Calculated properties

r²SCAN+rVV10 predicts that Nb3Te(100) on Sb2S3(100) has a shortest film–substrate distance of 2.40 Å and an interfacial dipole shift of -0.876 eV.
r²SCAN+rVV10 gives I41md NbAs(101) on F-43m GaSb(110) a shortest film–substrate distance of 2.56 Å and an interfacial dipole shift of 0.329 eV.
r²SCAN+rVV10 gives Pm-3m HoRh(110) on Fm-3m NaCl(110) a shortest film–substrate distance of 2.75 Å and an interfacial dipole shift of 1.28 eV.
r²SCAN+rVV10 gives tetragonal MoO2(100) on B6P(10-11) a shortest film–substrate distance of 1.43 Å and an interfacial dipole shift of 0.0476 eV.
r²SCAN+rVV10 gives Pd3Sn(100) on BaTe3(001) a shortest film–substrate distance of 2.56 Å and an interfacial dipole shift of 0.0256 eV.
r²SCAN+rVV10 predicts that R-3m RbSmSe2(0001) on Fd-3m Si(111), fit 2 has a shortest film–substrate distance of 3.42 Å.
r²SCAN+rVV10 predicts that NdTe(100) on MoSe2(0001) has a shortest film–substrate distance of 2.99 Å and an interfacial dipole shift of -1.38 eV.
r²SCAN+rVV10 predicts that CoSi2(110) on Ba3W2O9(01-12) has a shortest film–substrate distance of 1.74 Å and an interfacial dipole shift of 2.11 eV.
r²SCAN+rVV10 predicts that Nb3Al2C(100) on HfO2(010) [Pbca] has a shortest film–substrate distance of 1.83 Å and an interfacial dipole shift of -0.0920 eV.
r²SCAN+rVV10 predicts that MoP(0001) on CaF2(111) has a shortest film–substrate distance of 2.35 Å and an interfacial dipole shift of 1.38 eV.
r²SCAN+rVV10 predicts that Ag(100) on NaCl(100) has a shortest film–substrate distance of 2.88 Å and an interfacial dipole shift of 0.990 eV.
r²SCAN+rVV10 gives CeO2(110) on Cu3NbS4(110) a shortest film–substrate distance of 1.88 Å.
r²SCAN+rVV10 gives Fm-3m LaS(100) on I-42m Cu2WS4(001) a shortest film–substrate distance of 2.85 Å and an interfacial dipole shift of -2.39 eV.
r²SCAN+rVV10 predicts that Pt(110) on RuAs2(010), fit 2 has a shortest film–substrate distance of 2.35 Å and an interfacial dipole shift of 0.505 eV.
r²SCAN+rVV10 predicts that ErAs(100) on InGaO3(11-20) has a shortest film–substrate distance of 2.21 Å and an interfacial dipole shift of 0.155 eV.
r²SCAN+rVV10 gives Fd-3m PrMg2(110) on F-43m CdS(110) a shortest film–substrate distance of 2.63 Å and an interfacial dipole shift of -1.08 eV.